BaSrRhGe (R3m), -1% biaxial strain in the (0001) plane / DFT-PBEsol / mean density of states in a window of roughly ±0.2 eV centred on EF: 1.087 states/eV per atom / E_strained − E_unstrained: 2.075 meV per atom / mean in-plane stress σ∥ (positive = tensile): -0.893 GPa
tetragonal Sr₄PBiS (I4mm), at 1 GPa / DFT-PBEsol / hole effective mass mh* harmonically averaged over directions: 0.425 mₑ
orthorhombic Zn₃NiGd₂ (Pmm2) / optB86b-vdW+U+SOC / mean density of states in a window of roughly ±0.2 eV centred on EF: 0.721 states/eV per atom / max. atomic spin moment ms: 6.946 Bohr magnetons / largest single-atom μ_orb (magnitude): 0.015 Bohr magnetons
tetragonal In₂PbSe₂Te₂ (I-4m2) / DFT-PBEsol / calculated band-gap energy: 0.00 eV
tetragonal ZnFeSc₄ (P4/mmm) / MACE-MPA-0 (machine-learned potential) (remark: without LO-TO splitting) / highest phonon wavenumber at q = 0 (without LO–TO splitting): 254 cm⁻¹
tetragonal Ni₃IrZr₂Si₄ (P-4m2) / r²SCAN+rVV10 / mean density of states in a window of roughly ±0.2 eV centred on EF: 0.351 states/eV per atom
hexagonal YC (P6₃/mmc) / DFT-HSE06 / calculated band-gap energy: 0.00 eV
rhombohedral COSe (R3m) / MACE-MPA-0+D3(BJ) (machine-learned potential) / mean atomic volume: 25.3 Å3/atom
hexagonal TiBaAs₂ (P6₃/mmc) / SevenNet-l3i5 (machine-learned potential) / bulk modulus B: 62 GPa
orthorhombic InS (Pnnm), +1.5% uniaxial strain along [001] / GLLB-SC / hole effective mass mh* harmonically averaged over directions: 0.824 mₑ
tetragonal La₂MnC₂ (I4/mmm) / MACE-MPA-0 (machine-learned potential) / bulk modulus B: 76 GPa
trigonal GeSi₅ (P-3m1), -2% uniaxial strain along [0001] / HSE06@PBE / calculated Eg^dir: 1.554 eV
IrCo3Ni (Imm2), +2% biaxial strain in the (010) plane / PBEsol+DMFT / maximum PM-phase persistent d-shell moment: 0.934 Bohr magnetons / max. d-shell μ_inst: 1.660 Bohr magnetons / quasiparticle mass enhancement: 2.105
rock-salt HgSe (Fm-3m), at 3 GPa / DFT-HSE06 / calculated band-gap energy: 0.00 eV; vs measured: HgSe (F-43m) at ambient pressure: band gap = 0.0 eV (zero-gap material)
orthorhombic Pt₃Rb₂S₄ (Fmmm), -3% biaxial strain in the (001) plane / GW (G0W0 from PBE) / calculated band-gap energy: 2.17 eV
MoSe2 (C2/m), +1.5% biaxial strain in the (100) plane / r²SCAN+rVV10 / E_strained − E_unstrained: 5.448 meV per atom / mean in-plane stress σ∥ (positive = tensile): 2.697 GPa